First-principles data

Q: What does r²SCAN on r²SCAN+rVV10 geometries give for intact adsorbed NMe3 on bare C54-TiSi2(001) (coverage 0.64 per nm²) (remark: the thin slab distorts; the surface is metastable, as it has a lower form)?
A: The Φ_(surface+adsorbate) is 3.22 eV.